Computed values

tetragonal CoInMn (I4mm) by PBEsol+SOC => net magnetic moment μ 1.6 μB/atom
tetragonal spinel O4V2Zn, +3% biaxial strain parallel to (100), zero out-of-plane strain by r²SCAN => net magnetic moment μ 0.0 μB/atom
tetragonal EuFSbZn (P4/nmm), sheared by +1.5% between the [001] and [100] axes by HSE06 => net magnetic moment μ 1.8 μB/atom
tetragonal C2Co4FeRuSc2 (I4/mmm) by SOGGA => net magnetic moment μ 0.2 μB/atom
Ca2Co3Zn (R-3m), on the lattice of Ca2Rh3Zn by PBEsol => net magnetic moment μ 0.5 μB/atom
monoclinic AsCrS4 (C2/m), relaxed from C2/m polymorph 1 by r2SCAN+rVV10 => net magnetic moment μ 0.5 μB/atom
tetragonal barium iron tantalate (P4/mmm), +1.6% biaxial strain parallel to (001), zero out-of-plane strain by r2SCAN+rVV10 (remark: not the ground state) => net magnetic moment μ 0.5 μB/atom
Zn5CrNi2O8 (P4/mmm) by HSE06 => net magnetic moment μ 0.5 μB/atom
tetragonal CuHf5Mn4 (P4/mmm), +2.4% uniaxial deformation along [110], cell otherwise fixed by PBEsol => net magnetic moment μ 0.2 μB/atom
NaNdO2 (R-3m) by optPBE-vdW => net magnetic moment μ 0.8 μB/atom
Fe2Ni5Zn (I4/mmm) by LDA => net magnetic moment μ 0.9 μB/atom
tetragonal HfMnPd (I4mm) by PBEsol (remark: not the ground state) => net magnetic moment μ 1.1 μB/atom